Computed values

formula & space group & system & method & remark & result \\
\hline
tetragonal strontium titanate & - & zinc at the titanium position, charge -1, spin 1/2, about C1 symmetry, nucleus: Zn with 6 O at 2.04 to 2.15 Å, part of the defect, 2.15 Å from the atom with the most spin & HSE06 & this charge is never the stable one; some of the distortion may be the host's own & C$_{Q}$(⁶⁷Zn) 12.8 MHz; EFG asymmetry parameter η 0.15; integrated spin magnetization in the atom's Voronoi volume 0.017 electrons; N$_{s}$↑ − N$_{s}$↓ in the atom's PAW sphere -0.002 electrons; d-projected spin magnetization within the atom's PAW sphere 0.019 electrons \\
2H-aluminum nitride & - & zinc–hydrogen complex (Zn$_{Al}$–H$_{i}$), charge -1, spin 1/2, about Cs symmetry, nucleus: Zn with 4 N at 2.01 to 2.04 Å, part of the defect, 2.37 Å from the atom with the most spin & PBEsol on HSE06 geometries & this charge is never the stable one & C$_{Q}$(⁶⁷Zn) -3.37 MHz; integrated spin magnetization in the atom's Voronoi volume 0.002 electrons \\
α-alumina & R-3c, #167 & nitrogen–zinc complex (N$_{O}$–Zn$_{Al}$), charge 0, spin 1, about C1 symmetry, nucleus: Zn with 5 O at 1.91 to 2.22 Å and 1 N at 2.28 Å, part of the defect, 2.28 Å from the atom with the most spin & DD-PBE0 on HSE06 geometries & - & C$_{Q}$(⁶⁷Zn) 22.9 MHz; integrated spin magnetization in the atom's Voronoi volume 0.034 electrons \\
IGZO (InGaZnO$_{4}$) & P2/m, #10 & tungsten–zinc complex (W$_{In}$–Zn$_{Ga}$), Ga and Zn ordered in rows, charge +1, spin 1/2, on the In site with 6 O at a mean 2.19 Å, about C1 symmetry, nucleus: Zn with 4 O at 1.96 to 2.04 Å, 3.61 Å from the atom with the most spin & DD-PBE0 on HSE06 geometries & - & C$_{Q}$(⁶⁷Zn) 8.85 MHz; integrated spin magnetization in the atom's Voronoi volume 0.002 electrons \\